Calculated properties

Q: What does PET-MAD-S 1.6 (machine-learned potential) give for BaAl₂HfO₆ (P4/mmm) (at 5 GPa)?
A: The softest optical mode frequency at q = 0 (negative if unstable) is -227.1 1/cm.

Task: estimate the CHGNet 0.3.0 (machine-learned potential) result for PtAg₃ (Pm3̄m).
Answer: softest optical mode frequency at q = 0 (negative if unstable) 86.36 1/cm